| Crystal | Case | Method | Remark | per-cell infrared absorption intensity for light polarized normal to the surface [km/mol] |
|---|---|---|---|---|
| α-cristobalite SiO₂(101) surface with 4.9 single silanol groups per nm² | band of the rock of CH3 bonded to O (4 modes per cell) at the reacting site after the step O-Hf(OMe)3* → O-HfH(OMe)2* + H2C=O (earlier: Hf(OMe)4 monomer binds at O-H and loses OMe as MeOH), 1.6 nm² cell | rev-vdW-DF2 | not checked against measurements; the product may have lower forms | 1.1 |